{"compound": "a-SiO2 functionalized with OH at 4.1 groups/nm²", "system": "N atom (in a molecule with no bond to the surface; bonded to 2 C and Ta; accepting an H bond from O) of intact adsorbed Ta(NMe2)5, coverage = 0.69/nm2", "method": "r²SCAN ΔSCF on r²SCAN+rVV10 geometries", "remark": "not checked against measurements; one small patch, and a learned potential made the glass; the surface is metastable, as it has a lower form; at best metastable, as a reacted form is lower", "core-level N 1s binding-energy shift (relative to N bonded to 2 C and Ta in gaseous Ta(NMe2)5, 1.45, 1.45 and 1.98 Å from its heavy neighbours) [eV]": 0.38, "initial-state part of the N 1s shift (relative to N bonded to 2 C and Ta in gaseous Ta(NMe2)5, 1.45, 1.45 and 1.98 Å from its heavy neighbours) [eV]": 0.88, "final-state (screening) part of the N 1s shift (relative to N bonded to 2 C and Ta in gaseous Ta(NMe2)5, 1.45, 1.45 and 1.98 Å from its heavy neighbours) [eV]": -0.50}